Relaxed structures from a DFT study of an adlayer of vtms on Al/Cu-terminated η2-CuAl(001) (axes b < c < a)

They can include metastable forms and reference structures, such as a clean host or a free molecule. Learned potentials proposed many of the starting structures, and made any amorphous part.

A slab (Al60C20Cu55H48Si4), relaxed in rev-vdW-DF2 with the first 80 atoms held:
187
Lattice="11.861 0 0 -5.7262 10.3872 0 0 0 30" pbc="T T F"
Al 3.222 1.439 6
Cu 5.719 1.651 6.026
Al -0.295 3.516 6
Cu 2.202 3.728 6.026
Al 8.048 5.594 6
Cu -1.315 5.806 6.026
Al 4.531 7.671 6
Cu 7.028 7.883 6.026
Al 1.013 9.749 6
Cu 3.511 9.961 6.026
Al 8.217 1.863 6.053
Al 4.699 3.94 6.053
Al 1.182 6.018 6.053
Al -2.335 8.095 6.053
Al 6.008 10.173 6.053
Cu 1.074 1.818 7.314
Cu 9.417 3.895 7.314
Cu 5.9 5.973 7.314
Cu 2.382 8.05 7.314
Cu -1.135 10.128 7.314
Cu 10.333 1.429 7.399
Cu 6.815 3.507 7.399
Cu 3.298 5.584 7.399
Cu -0.219 7.662 7.399
Cu -3.737 9.739 7.399
Al 5.745 1.694 8.638
Al 2.228 3.772 8.638
Al -1.29 5.849 8.638
Al 7.054 7.926 8.638
Al 3.536 10.004 8.638
Al 2.954 0.985 8.86
Al -0.563 3.063 8.86
Al 7.78 5.14 8.86
Al 4.263 7.217 8.86
Al 0.745 9.295 8.86
Al 0.163 0.276 9.083
Al 8.507 2.353 9.083
Al 4.989 4.431 9.083
Al 1.472 6.508 9.083
Al -2.046 8.586 9.083
Cu 7.436 0.541 10.321
Cu 3.919 2.618 10.321
Cu 0.401 4.696 10.321
Cu -3.116 6.773 10.321
Cu 5.227 8.851 10.321
Cu 4.834 0.152 10.406
Cu 1.317 2.229 10.406
Cu -2.201 4.307 10.406
Cu 6.143 6.384 10.406
Cu 2.625 8.462 10.406
Al 9.552 0.107 11.668
Cu 0.189 0.319 11.694
Al 2.686 0.531 11.72
Al 6.035 2.185 11.668
Cu 8.532 2.397 11.694
Al -0.832 2.608 11.72
Al 2.517 4.262 11.668
Cu 5.015 4.474 11.694
Al 7.512 4.686 11.72
Al -1 6.34 11.668
Cu 1.497 6.551 11.694
Al 3.995 6.763 11.72
Al -4.518 8.417 11.668
Cu -2.02 8.629 11.694
Al 0.477 8.841 11.72
Cu 7.404 0.486 12.982
Cu 3.886 2.564 12.982
Cu 0.369 4.641 12.982
Cu -3.148 6.718 12.982
Cu 5.195 8.796 12.982
Cu 4.802 0.097 13.067
Cu 1.284 2.175 13.067
Cu -2.233 4.252 13.067
Cu 6.111 6.33 13.067
Cu 2.593 8.407 13.067
Al 0.214 0.362 14.305
Al 8.557 2.44 14.305
Al 5.04 4.517 14.305
Al 1.523 6.595 14.305
Al -1.995 8.672 14.305
Al 7.109 8.009 14.486
Al 5.766 1.675 14.593
Al 2.194 3.77 14.629
Al -1.246 5.822 14.623
Al 3.544 10.022 14.596
Al 2.94 0.988 14.699
Al -0.554 3.077 14.704
Al 7.772 5.158 14.664
Al 4.303 7.212 14.683
Al 0.756 9.304 14.688
Cu 10.236 1.314 16.028
Cu 4.131 2.955 16.009
Cu 6.729 3.357 15.958
Cu 3.213 5.433 15.998
Cu -2.889 7.141 16.011
Cu -0.352 7.551 16.012
Cu 5.451 9.24 16.025
Cu 7.704 0.927 16.099
Cu -3.832 9.567 16.096
Cu 0.679 5.127 16.23
Cu 7.825 5.23 17.091
Al 1.87 7.274 17.113
Cu 4.311 7.356 17.132
Cu 0.74 9.473 17.148
Cu 3.124 1.017 17.161
Cu -0.476 3.211 17.187
Al 6.768 7.431 17.178
Al 5.247 4.877 17.435
Al 0.464 0.849 17.515
Al 5.646 1.475 17.573
Al 8.848 2.902 17.583
Al -1.506 5.554 17.572
Al 3.429 9.752 17.629
Al 2.086 3.418 17.686
Al -1.778 9.045 17.708
H 7.246 3.936 18.995
C 11.556 0.056 19.208
C 4.445 4.463 19.236
H -3.23 7.676 19.203
H 6.268 9.427 19.248
C 6.601 1.918 19.314
H 3.612 2.459 19.347
C 7.717 2.958 19.276
C -1.317 6.637 19.274
H -0.239 6.88 19.329
C 3.248 3.511 19.371
C -2.155 7.925 19.367
C 4.297 10.371 19.363
H 9.611 1.006 19.49
H 4.128 5.471 19.546
H 7.019 0.933 19.592
H 4.446 7.287 19.715
H 5.261 4.182 19.925
H 0.145 0.607 20.052
H 5.835 2.154 20.074
H -1.515 5.956 20.121
H -1.103 3.677 20.184
H 1.593 8.6 20.289
H 3.763 0.707 20.45
H 8.141 5.912 20.488
H -0.349 10.366 20.532
H 0.604 5.232 20.561
H 2.1 6.188 20.656
C 4.717 7.686 20.708
H 5.813 7.717 20.758
Si 3.909 9.365 20.917
C 4.403 0.024 21.032
H 0.767 2.023 21.034
Si 8.388 3.453 20.986
C -1.605 3.312 21.096
Si 2.549 3.779 21.114
C 1.542 5.358 21.118
Si -2.094 8.704 21.108
H 10.537 2.258 21.223
C 2.07 9.068 21.168
H -4.471 9.492 21.211
C 7.827 5.226 21.29
H 6.728 5.269 21.346
H 1.522 9.991 21.392
H 4.361 6.974 21.47
C 1.541 2.329 21.746
H 2.188 1.464 21.947
C -3.807 8.902 21.856
H 4.553 0.463 22.032
H -1.199 3.868 21.956
H -0.08 7.474 21.976
H 1.927 8.39 22.024
H 1.282 5.661 22.144
H -4.287 7.933 22.05
H 4.604 4.821 22.191
H 8.223 5.611 22.243
H 7.795 1.357 22.272
C -1.107 7.648 22.316
H 11.386 0.004 22.41
C 7.643 2.437 22.387
H 4.564 3.053 22.398
C 3.944 3.962 22.373
H 6.562 2.616 22.476
H -1.578 6.667 22.48
C 4.593 10.142 22.497
H 1.035 2.596 22.688
H 9.78 0.662 22.801
H -3.726 9.432 22.82
H 8.107 2.74 23.34
H -1.062 8.165 23.288
H 4.496 9.409 23.315
H 3.503 4.083 23.377

A slab (Al60C20Cu55H48Si4), relaxed in rev-vdW-DF2 with the first 80 atoms held:
187
Lattice="11.861 0 0 -5.7262 10.3872 0 0 0 30" pbc="T T F"
Al 3.222 1.439 6
Cu 5.719 1.651 6.026
Al -0.295 3.516 6
Cu 2.202 3.728 6.026
Al 8.048 5.594 6
Cu -1.315 5.806 6.026
Al 4.531 7.671 6
Cu 7.028 7.883 6.026
Al 1.013 9.749 6
Cu 3.511 9.961 6.026
Al 8.217 1.863 6.053
Al 4.699 3.94 6.053
Al 1.182 6.018 6.053
Al -2.335 8.095 6.053
Al 6.008 10.173 6.053
Cu 1.074 1.818 7.314
Cu 9.417 3.895 7.314
Cu 5.9 5.973 7.314
Cu 2.382 8.05 7.314
Cu -1.135 10.128 7.314
Cu 10.333 1.429 7.399
Cu 6.815 3.507 7.399
Cu 3.298 5.584 7.399
Cu -0.219 7.662 7.399
Cu -3.737 9.739 7.399
Al 5.745 1.694 8.638
Al 2.228 3.772 8.638
Al -1.29 5.849 8.638
Al 7.054 7.926 8.638
Al 3.536 10.004 8.638
Al 2.954 0.985 8.86
Al -0.563 3.063 8.86
Al 7.78 5.14 8.86
Al 4.263 7.217 8.86
Al 0.745 9.295 8.86
Al 0.163 0.276 9.083
Al 8.507 2.353 9.083
Al 4.989 4.431 9.083
Al 1.472 6.508 9.083
Al -2.046 8.586 9.083
Cu 7.436 0.541 10.321
Cu 3.919 2.618 10.321
Cu 0.401 4.696 10.321
Cu -3.116 6.773 10.321
Cu 5.227 8.851 10.321
Cu 4.834 0.152 10.406
Cu 1.317 2.229 10.406
Cu -2.201 4.307 10.406
Cu 6.143 6.384 10.406
Cu 2.625 8.462 10.406
Al 9.552 0.107 11.668
Cu 0.189 0.319 11.694
Al 2.686 0.531 11.72
Al 6.035 2.185 11.668
Cu 8.532 2.397 11.694
Al -0.832 2.608 11.72
Al 2.517 4.262 11.668
Cu 5.015 4.474 11.694
Al 7.512 4.686 11.72
Al -1 6.34 11.668
Cu 1.497 6.551 11.694
Al 3.995 6.763 11.72
Al -4.518 8.417 11.668
Cu -2.02 8.629 11.694
Al 0.477 8.841 11.72
Cu 7.404 0.486 12.982
Cu 3.886 2.564 12.982
Cu 0.369 4.641 12.982
Cu -3.148 6.718 12.982
Cu 5.195 8.796 12.982
Cu 4.802 0.097 13.067
Cu 1.284 2.175 13.067
Cu -2.233 4.252 13.067
Cu 6.111 6.33 13.067
Cu 2.593 8.407 13.067
Al 0.214 0.362 14.305
Al 8.557 2.44 14.305
Al 5.04 4.517 14.305
Al 1.523 6.595 14.305
Al -1.995 8.672 14.305
Al 7.118 8.018 14.48
Al 5.744 1.688 14.61
Al 2.217 3.802 14.593
Al -1.254 5.838 14.616
Al 3.53 10.031 14.589
Al -0.543 3.062 14.69
Al 7.771 5.181 14.668
Al 4.295 7.214 14.71
Al 0.756 9.315 14.698
Al 2.971 1.01 14.784
Cu 6.767 3.36 15.945
Cu 10.213 1.309 16.029
Cu -2.871 7.164 16.025
Cu -0.345 7.568 16.015
Cu 5.444 9.22 15.994
Cu 7.683 0.927 16.102
Cu 4.125 3.013 16.096
Cu 3.187 5.425 16.093
Cu -3.799 9.577 16.081
Cu 0.639 5.136 16.195
Cu -0.604 3.242 17.148
Al 5.429 5.079 17.093
Cu 7.921 5.236 17.107
Al 1.888 7.344 17.074
Cu 4.359 7.344 17.186
Al 6.848 7.521 17.209
Cu 0.727 9.506 17.179
Cu 2.964 1.121 17.291
Al 0.418 0.79 17.453
Al 5.55 1.434 17.558
Al 8.725 2.872 17.616
Al 2 3.494 17.604
Al -1.473 5.631 17.597
Al 3.453 9.755 17.612
Al -1.76 9.105 17.722
H 5.847 3.466 19.108
C 11.659 0.022 19.215
C 6.221 2.424 19.191
C 2.723 1.687 19.273
C 7.746 2.384 19.339
C -1.274 6.716 19.298
H -3.179 7.761 19.29
H 6.453 9.435 19.303
C 4.414 10.261 19.343
H -0.192 6.942 19.359
C -2.099 8.014 19.424
H 9.741 0.883 19.529
H 8.013 1.326 19.503
C 1.943 2.966 19.533
H 3.77 1.801 19.573
H 0.857 2.736 19.593
H 2.31 0.785 19.75
H 8.036 5.608 19.818
H 4.184 6.924 19.834
H 0.185 0.655 20.036
H 5.741 2.011 20.093
H -1.171 3.689 20.075
H -1.489 6.021 20.128
H 1.575 8.668 20.125
H 1.93 6.142 20.385
H 5.738 7.497 20.483
H 5.343 0.084 20.604
H 4.658 4.553 20.645
C 4.653 7.48 20.665
C 7.74 5.123 20.764
H 6.646 5.185 20.842
Si 3.939 9.212 20.836
Si 8.326 3.338 20.861
C -1.654 3.297 20.986
C 2.07 9.131 20.995
H 10.575 2.271 21.14
H 0.45 5.457 21.092
H 1.668 10.149 21.098
Si 2.325 3.817 21.166
C 1.54 5.513 21.201
Si -2.038 8.689 21.215
H -4.321 9.741 21.273
C -1.078 10.299 21.437
H 3.964 0.769 21.495
C 4.164 4.013 21.464
H 4.662 3.043 21.585
H 8.162 5.718 21.59
H 4.48 6.903 21.587
H -1.309 3.906 21.838
H -4.382 8.07 21.875
H 1.768 8.568 21.892
C -3.779 8.991 21.864
H 1.76 6.025 22.152
H -0.194 7.313 22.234
H 4.326 4.588 22.39
H -1.746 6.466 22.405
C -1.266 7.456 22.418
C 4.589 9.963 22.442
H 5.679 10.095 22.436
H -0.486 10.275 22.365
H 0.583 2.609 22.537
C 7.641 2.601 22.46
H 6.549 2.708 22.527
H 9.857 0.555 22.647
H 7.88 1.532 22.563
H 2.142 1.758 22.578
C 1.671 2.754 22.584
H -3.719 9.364 22.9
H 8.078 3.124 23.327
H 4.34 9.3 23.287
H -1.38 7.868 23.434
H 1.908 3.223 23.553

A slab (Al60C20Cu55H48Si4), relaxed in rev-vdW-DF2 with the first 80 atoms held:
187
Lattice="11.861 0 0 -5.7262 10.3872 0 0 0 30" pbc="T T F"
Al 3.222 1.439 6
Cu 5.719 1.651 6.026
Al -0.295 3.516 6
Cu 2.202 3.728 6.026
Al 8.048 5.594 6
Cu -1.315 5.806 6.026
Al 4.531 7.671 6
Cu 7.028 7.883 6.026
Al 1.013 9.749 6
Cu 3.511 9.961 6.026
Al 8.217 1.863 6.053
Al 4.699 3.94 6.053
Al 1.182 6.018 6.053
Al -2.335 8.095 6.053
Al 6.008 10.173 6.053
Cu 1.074 1.818 7.314
Cu 9.417 3.895 7.314
Cu 5.9 5.973 7.314
Cu 2.382 8.05 7.314
Cu -1.135 10.128 7.314
Cu 10.333 1.429 7.399
Cu 6.815 3.507 7.399
Cu 3.298 5.584 7.399
Cu -0.219 7.662 7.399
Cu -3.737 9.739 7.399
Al 5.745 1.694 8.638
Al 2.228 3.772 8.638
Al -1.29 5.849 8.638
Al 7.054 7.926 8.638
Al 3.536 10.004 8.638
Al 2.954 0.985 8.86
Al -0.563 3.063 8.86
Al 7.78 5.14 8.86
Al 4.263 7.217 8.86
Al 0.745 9.295 8.86
Al 0.163 0.276 9.083
Al 8.507 2.353 9.083
Al 4.989 4.431 9.083
Al 1.472 6.508 9.083
Al -2.046 8.586 9.083
Cu 7.436 0.541 10.321
Cu 3.919 2.618 10.321
Cu 0.401 4.696 10.321
Cu -3.116 6.773 10.321
Cu 5.227 8.851 10.321
Cu 4.834 0.152 10.406
Cu 1.317 2.229 10.406
Cu -2.201 4.307 10.406
Cu 6.143 6.384 10.406
Cu 2.625 8.462 10.406
Al 9.552 0.107 11.668
Cu 0.189 0.319 11.694
Al 2.686 0.531 11.72
Al 6.035 2.185 11.668
Cu 8.532 2.397 11.694
Al -0.832 2.608 11.72
Al 2.517 4.262 11.668
Cu 5.015 4.474 11.694
Al 7.512 4.686 11.72
Al -1 6.34 11.668
Cu 1.497 6.551 11.694
Al 3.995 6.763 11.72
Al -4.518 8.417 11.668
Cu -2.02 8.629 11.694
Al 0.477 8.841 11.72
Cu 7.404 0.486 12.982
Cu 3.886 2.564 12.982
Cu 0.369 4.641 12.982
Cu -3.148 6.718 12.982
Cu 5.195 8.796 12.982
Cu 4.802 0.097 13.067
Cu 1.284 2.175 13.067
Cu -2.233 4.252 13.067
Cu 6.111 6.33 13.067
Cu 2.593 8.407 13.067
Al 0.214 0.362 14.305
Al 8.557 2.44 14.305
Al 5.04 4.517 14.305
Al 1.523 6.595 14.305
Al -1.995 8.672 14.305
Al 7.11 8.039 14.517
Al 5.744 1.698 14.591
Al 2.245 3.76 14.6
Al -1.269 5.883 14.564
Al 3.518 10.015 14.6
Al -0.551 3.075 14.662
Al 7.765 5.172 14.7
Al 4.311 7.228 14.681
Al 0.739 9.3 14.684
Al 2.959 1.006 14.835
Cu 10.297 1.272 15.967
Cu 0.64 5.096 16.042
Cu 3.186 5.469 15.963
Cu -2.885 7.167 16.035
Cu -0.296 7.507 16.039
Cu 7.675 0.935 16.131
Cu 4.148 2.989 16.131
Cu 6.712 3.329 16.064
Cu 5.457 9.264 16.056
Cu -3.82 9.597 16.215
Al 9.007 3.097 17.027
Cu -0.407 3.167 17.108
Al 5.346 5.133 17.067
Cu 7.83 5.284 17.14
Cu 4.29 7.382 17.128
Cu 0.832 9.365 17.146
Al 6.806 7.563 17.256
Cu 3.159 1.011 17.395
Al -1.416 5.554 17.458
Al 3.356 9.689 17.537
Al 5.655 1.354 17.631
Al 2.034 3.487 17.552
Al 1.814 6.985 17.602
Al 0.401 0.831 17.695
Al -1.737 8.9 17.758
C 9.76 0.196 19.208
H 9.29 1.2 19.171
C 3.988 1.355 19.32
C 2.407 4.539 19.251
H 3.513 4.614 19.313
C 1.761 5.937 19.341
C -1.755 6.365 19.266
C 11.287 0.295 19.412
H -2.83 6.13 19.402
H 3.509 2.319 19.514
H 0.677 5.806 19.522
C -1.502 7.866 19.529
C 5.476 1.397 19.615
H 7.783 3.942 19.64
H -0.408 8.014 19.612
H 5.93 9.656 19.592
H 6.214 4.767 19.685
H 3.432 0.553 19.826
H 5.839 0.385 19.882
H 4.593 7.603 19.876
H -0.535 3.538 19.999
H -1.228 5.731 20.002
H 2.09 3.924 20.113
H 3.564 10.058 20.059
H 1.624 9.124 20.222
C 6.912 4.156 20.282
H 7.342 7.439 20.436
H 9.714 3.013 20.54
H -4.364 9.211 20.472
C -1.079 3.006 20.801
H 4.836 6.092 20.787
C 4.293 7.048 20.783
H 2.045 2.095 20.898
Si 6.112 2.581 20.941
Si 2.427 6.814 20.876
Si -0.343 1.283 21.02
C -4.122 8.289 21.016
H 7.256 4.782 21.122
C 1.644 8.504 21.132
Si -2.268 8.153 21.246
H 8.185 1.255 21.328
H 3.924 3.644 21.526
H 0.612 8.397 21.484
C 1.412 1.57 21.621
H 4.244 0.159 21.699
H -0.958 3.591 21.728
H 4.641 7.63 21.652
H 1.915 0.635 21.894
H 2.197 9.058 21.907
C 7.403 1.688 21.966
H -2.465 5.752 22.029
H 7.201 8.311 21.977
C 4.723 3.134 22.081
H 9.69 0.009 22.265
C -1.629 9.617 22.262
H 0.981 5.443 22.395
C 2.018 5.811 22.426
C -1.968 6.668 22.38
C 10.707 0.368 22.465
H 6.949 0.871 22.546
H 1.365 2.196 22.529
H -0.898 6.447 22.505
H 4.269 2.291 22.621
H 2.673 4.939 22.558
H 7.89 2.38 22.672
H -0.674 9.365 22.746
H 5.6 9.886 22.738
H 5.118 3.844 22.826
H -2.35 9.823 23.07
H 10.658 1.03 23.345
H 2.122 6.443 23.323
H -2.37 6.908 23.379

A slab (Al60C25Cu55H60Si5), relaxed in rev-vdW-DF2 with the first 80 atoms held:
205
Lattice="11.861 0 0 -5.7262 10.3872 0 0 0 30" pbc="T T F"
Al 3.222 1.439 6
Cu 5.719 1.651 6.026
Al -0.295 3.516 6
Cu 2.202 3.728 6.026
Al 8.048 5.594 6
Cu -1.315 5.806 6.026
Al 4.531 7.671 6
Cu 7.028 7.883 6.026
Al 1.013 9.749 6
Cu 3.511 9.961 6.026
Al 8.217 1.863 6.053
Al 4.699 3.94 6.053
Al 1.182 6.018 6.053
Al -2.335 8.095 6.053
Al 6.008 10.173 6.053
Cu 1.074 1.818 7.314
Cu 9.417 3.895 7.314
Cu 5.9 5.973 7.314
Cu 2.382 8.05 7.314
Cu -1.135 10.128 7.314
Cu 10.333 1.429 7.399
Cu 6.815 3.507 7.399
Cu 3.298 5.584 7.399
Cu -0.219 7.662 7.399
Cu -3.737 9.739 7.399
Al 5.745 1.694 8.638
Al 2.228 3.772 8.638
Al -1.29 5.849 8.638
Al 7.054 7.926 8.638
Al 3.536 10.004 8.638
Al 2.954 0.985 8.86
Al -0.563 3.063 8.86
Al 7.78 5.14 8.86
Al 4.263 7.217 8.86
Al 0.745 9.295 8.86
Al 0.163 0.276 9.083
Al 8.507 2.353 9.083
Al 4.989 4.431 9.083
Al 1.472 6.508 9.083
Al -2.046 8.586 9.083
Cu 7.436 0.541 10.321
Cu 3.919 2.618 10.321
Cu 0.401 4.696 10.321
Cu -3.116 6.773 10.321
Cu 5.227 8.851 10.321
Cu 4.834 0.152 10.406
Cu 1.317 2.229 10.406
Cu -2.201 4.307 10.406
Cu 6.143 6.384 10.406
Cu 2.625 8.462 10.406
Al 9.552 0.107 11.668
Cu 0.189 0.319 11.694
Al 2.686 0.531 11.72
Al 6.035 2.185 11.668
Cu 8.532 2.397 11.694
Al -0.832 2.608 11.72
Al 2.517 4.262 11.668
Cu 5.015 4.474 11.694
Al 7.512 4.686 11.72
Al -1 6.34 11.668
Cu 1.497 6.551 11.694
Al 3.995 6.763 11.72
Al -4.518 8.417 11.668
Cu -2.02 8.629 11.694
Al 0.477 8.841 11.72
Cu 7.404 0.486 12.982
Cu 3.886 2.564 12.982
Cu 0.369 4.641 12.982
Cu -3.148 6.718 12.982
Cu 5.195 8.796 12.982
Cu 4.802 0.097 13.067
Cu 1.284 2.175 13.067
Cu -2.233 4.252 13.067
Cu 6.111 6.33 13.067
Cu 2.593 8.407 13.067
Al 0.214 0.362 14.305
Al 8.557 2.44 14.305
Al 5.04 4.517 14.305
Al 1.523 6.595 14.305
Al -1.995 8.672 14.305
Al -1.216 5.932 14.522
Al 7.022 7.95 14.546
Al 2.247 3.799 14.568
Al 7.803 5.124 14.648
Al 0.759 9.278 14.612
Al 3.49 10.048 14.606
Al 2.926 1.008 14.674
Al 5.74 1.606 14.719
Al -0.538 3.11 14.732
Al 4.25 7.205 14.701
Cu -2.96 7.151 15.928
Cu 10.244 1.312 15.983
Cu 6.725 3.381 16.018
Cu -0.243 7.567 16.019
Cu 5.375 9.207 15.979
Cu -3.819 9.563 15.961
Cu 4.137 2.989 16.078
Cu 0.687 5.098 16.117
Cu 3.238 5.361 16.104
Cu 7.706 0.934 16.286
Cu -0.081 9.918 16.868
Al 2.194 8.876 17.012
Cu 3.363 0.857 17.082
Cu 7.723 5.37 17.069
Cu -0.508 3.177 17.186
Al -1.593 5.431 17.192
Cu 4.246 7.343 17.167
Al 0.657 0.877 17.314
Al 8.808 2.967 17.55
Al 2.03 3.404 17.567
Al 5.328 4.962 17.601
Al 6.799 7.759 17.573
Al -2.078 8.751 17.717
Al 5.754 1.75 17.778
Al 2.197 6.27 18.212
H -0.217 6.762 18.764
C -1.245 6.386 18.892
H 5.184 10.33 18.988
C -5.573 10.362 19.034
H 4.2 2.551 19.076
C -1.133 3.126 19.15
C 6.879 8.974 19.244
C -2.159 7.525 19.339
H 4.113 8.459 19.292
H 2.904 1.119 19.444
H -0.797 2.115 19.401
C 5.602 4.09 19.43
H -3.194 7.144 19.374
C 5.228 2.607 19.503
C 9.261 3.315 19.49
H -3.912 9.086 19.464
H -0.452 3.851 19.618
C 2.203 4.042 19.562
H 6.683 4.231 19.594
H 9.02 4.388 19.619
H -1.194 5.575 19.63
H 0.04 9.293 19.73
H 9.307 0.368 19.779
H 3.238 3.841 19.841
H 0.418 0.636 19.882
H 4.225 6.788 19.931
H 7.561 0.53 20.003
H 1.58 3.262 20.049
H 0.709 5.521 20.029
C 1.808 5.468 20.04
H -2.086 9.993 19.992
H 5.088 4.691 20.198
H 0.919 7.829 20.197
C 4.314 7.852 20.194
C 3.319 0.598 20.328
C 8.529 0.622 20.516
H 6.957 5.885 20.567
C 0.221 8.593 20.566
Si 6.069 8.219 20.76
H 3.518 8.088 20.909
H 2.473 0.46 21.015
Si 4.688 1.667 21.087
Si 8.883 2.381 21.075
Si -1.43 7.826 21.075
C 6.976 6.681 21.321
H 2.855 10.255 21.314
H 0.733 9.139 21.352
H 8.022 6.93 21.5
H -0.529 5.469 21.598
H -2.284 5.573 21.626
H -0.551 1.985 21.743
H 6.631 3.42 21.739
H 2.921 3.253 21.911
H 4.715 5.138 21.918
Si 2.206 5.786 21.944
C -1.362 6.112 21.892
H 6.825 0.533 22.049
C 7.641 3.306 22.148
H 5.214 10.171 22.063
C 10.387 2.351 22.213
C 5.982 9.405 22.223
C 5.818 0.811 22.349
C 3.719 2.654 22.345
H 8.046 4.317 22.302
H 6.57 6.275 22.256
H -4.927 9.918 22.424
H 0.908 3.615 22.452
C 4.015 5.75 22.492
H 4.4 6.775 22.527
C -2.25 8.722 22.547
H -2.526 9.772 22.452
H -1.285 3.363 22.596
H 2.235 8.284 22.559
H -0.415 10.305 22.728
C 1.72 7.368 22.878
H 0.646 7.569 22.944
H -3.136 8.165 22.883
H 3.243 1.895 22.992
H 4.346 3.279 22.989
C 1.281 4.491 22.996
H -1.346 6.202 22.988
H 10.177 1.708 23.084
H 7.574 2.833 23.138
H 5.711 8.845 23.134
H 5.9 1.506 23.195
H -1.518 8.642 23.369
H 0.426 4.96 23.499
H 4.017 5.374 23.527
H 1.961 4.123 23.777
H 2.069 7.143 23.901
